The band of the bend of GeH bonded to three Si (2 modes per cell) at the reacting site after the step SiH3CH3(g) → SiH2CH3* + H* (at neighbouring atoms of two dimers in one row (bare Ge and bare Ge)) on pristine Si(001)(2×1) (2.4 nm² surface cell) was studied in DFT (PBEsol) (remark: not checked against measurements; the product may have lower forms; rough, from few k-points), where its infrared intensity (per cell, summed over both in-plane directions) equals 410 km/mol.

the reaction Sc(Me-amd)3* + H* → Sc(Me-amd)2* + HMe-amd* on Al/Sc-terminated Al3Sc(111) (HMe-amd: N,N'-dimethylacetamidine, Me-amd: N,N'-dimethylacetamidinate) was studied in r²SCAN+rVV10//rev-vdW-DF2 (remark: the same calculation in rev-vdW-DF2 missed its lab check; the saddle is only one stage's, and another may be higher; DFT didn't follow the whole path), where its activation barrier from the separately adsorbed reactants equals 1.37 eV.

Randomly placed interstitial O atoms in CuAl2 (space group I4/mcm) (11.9 per 100 lattice sites) was studied in DFT (PBEsol) (remark: a cell changed shape, which a film might not allow), where its shortest distance from O to the nearest O equals 4.38 Å, its shortest distance from O to the nearest Cu equals 3.07 Å, its shortest distance from O to the nearest Al equals 1.87 Å, its shortest distance from Cu to the nearest Cu equals 2.34 Å, its shortest distance from Cu to the nearest Al equals 2.47 Å and its shortest distance from Al to the nearest Al equals 2.61 Å.

The reaction SiH3CH3(g) + H* → SiH2CH3* + H2(g) (exchange with a surface group; the two bonds swap partners) at a surface Ge atom next to Ge on H-passivated Si(001)-2×1 (cell area 2.36 nm²) was studied in r²SCAN+rVV10, where its Si-Ge distance at the transition state (a bond that the reaction forms) equals 3.72 Å, its H-H distance at the transition state (a bond that the reaction forms) equals 0.80 Å, its Si-H distance at the transition state (a bond that the reaction breaks) equals 2.07 Å, its Ge-H distance at the transition state (a bond that the reaction breaks) equals 2.40 Å and its lower bound on the transition state's imaginary frequency equals 306 cm-1.

An O atom (neighbours In at 2.03 Å (which has 6 O), In at 2.06 Å (5 O), In at 2.11 Å (6 O)) in In2O3 with an amorphous structure (non-defective cell, melt-quench realization 3, spectrum broadened by 1 eV, photon energies calibrated using the experimental ZnO peak) was studied in r²SCAN with a full core hole (remark: not checked against measurements; a learned potential made the glass), where its peak cross-section of the O K-edge absorption (1st of 2 peaks) equals 0.79 Mb and its peak cross-section of the O K-edge absorption (2nd of 2 peaks) equals 0.76 Mb.

GaN (wurtzite), Sc content 33.3% of cation sites (film orientation (0001), -2% biaxial strain, single quasi-random Ga32Sc16N48 supercell, mono-domain) was studied in r2SCAN meta-GGA (remark: not checked against measurements), where its piezoelectric constant e33 equals 1.01 C/m², its piezoelectric constant e31 equals -0.60 C/m², its piezoelectric constant e15 equals -0.37 C/m² and its piezoelectric constant e31,f of a clamped film equals -1.06 C/m².

Within optB88-vdW//rev-vdW-DF2, the reaction CN* → C* + N* on Si-terminated Mo3Si(110) (remark: the same calculation in rev-vdW-DF2 missed its lab check; the barrier may be too low, as DFT didn't follow the whole path) is found to have an activation barrier from the adsorbed reactant of 1.08 eV.

Within CCSD(T)//ωB97X-D3(BJ), cleavage of the AlCl2(C2H4)–Cl bond in gas-phase AlCl3(C2H4) (remark: not checked against measurements) is found to have a bond dissociation energy at 0 K of 4.48 eV.

an isolated pair of neutral S and Ar atoms (lowest electronic state found) was studied in scalar-relativistic r²SCAN, where its highest occupied orbital energy (0.45 Å apart) equals -6.97 eV, its highest occupied orbital energy (0.5 Å apart) equals -5.80 eV, its highest occupied orbital energy (0.6 Å apart) equals -3.60 eV, its highest occupied orbital energy (0.7 Å apart) equals -3.76 eV, its highest occupied orbital energy (0.8 Å apart) equals -3.32 eV and its highest occupied orbital energy (0.9 Å apart) equals -3.75 eV.

Within r²SCAN+rVV10, polar orthorhombic (Pca21) HfO2 with Lu on 6.25% of the cation sites and Nb on 6.25% of the cation sites (stress-free, one quasi-random Hf28Lu2Nb2O64 cell, single domain, axis 1 the long one and 3 along the polarization as counted from fluorite) is found to have a clamped-ion piezoelectric constant e33 of 0.63 C/m², an internal-strain part of the piezoelectric constant e33 of -2.03 C/m² and a clamped-ion elastic constant C33 of 449 GPa.

the gas-phase dissociative electron attachment e⁻ + AlCl2(OiPr) → AlCl(OiPr) + Cl⁻ was studied in B2GP-PLYP-D3(BJ)//ωB97X-D3(BJ) (remark: not checked against measurements), where its thermochemical threshold energy at 0 K equals 1.46 eV.

Within DFT (PBEsol), the coincidence interface of tetragonal MoSi2(110) with N-terminated TiN(111) (4:9 surface unit cells, twist angle 0.1°, in-plane strain in TiN of 0.9% and 0.6%) (remark: not checked against measurements; an idealized interface; a lower structure may exist) is found to have a work of cleaving inside the MoSi2, leaving its interfacial layer attached of 4.60 J/m².

the aqueous cleavage of the Si-N bond of Si(OH)3-NHSiH3 (a cluster model of silicon nitride) by water (helped by acetic acid) (1 M etchant, 3 more waters treated explicitly, associative channel) was studied in ωB97M-V/SMD//B3LYP-D4 (remark: this method missed its lab check; in ωB97M-V/SMD it lies below a neighboring minimum, so is no barrier from that side), where its Gibbs energy of the second transition state relative to the separated reactants (H transfer, 25 °C) equals 20.1 kJ/mol.

ZnO:Sn (P63mc, [Sn] = 2.6×10²¹ cm⁻³, 6.25% of Zn sites) (neutral dopants arranged periodically, fixed undoped r2SCAN cell, without spin-orbit interaction) was studied in TASK on r²SCAN geometries (remark: not checked against measurements), where its mean energy of the Sn p level in the conduction band (above the valence band edge) equals 5.23 eV, its bottom of the Sn p level in the conduction band (above the valence band edge) equals 4.94 eV, its top of the Sn p level in the conduction band (above the valence band edge) equals 5.37 eV, its filling of the Sn p level in the conduction band equals 0.0 % and its share on Sn of the Sn p level in the conduction band equals 38 %.

Within scalar-relativistic Hartree-Fock, an isolated pair of neutral Ag and Bi atoms (lowest electronic state found, spin-unrestricted) (remark: unlike r2SCAN's) is found to have a net number of unpaired spins (0.6 Å apart) of 4 and a net number of unpaired spins (1.2 Å apart) of 2.

Within r2SCAN meta-GGA, the complex formed by nitrogen substituting for oxygen and germanium substituting for yttrium (NO–GeY) in cubic yttrium sesquioxide (space group Ia-3, No. 206) (charge 0, C1 symmetry, atom: the defect's N, with 1 Ge, 3 Y and 2 O as neighbours) (remark: the defect has a further local mode, which wasn't calculated) is found to have an on-site force constant (stiffest axis, with all other atoms held) of 22.5 eV/Å², an on-site force constant (middle axis, with all other atoms held) of 8.14 eV/Å² and an on-site force constant (softest axis, with all other atoms held) of 7.88 eV/Å².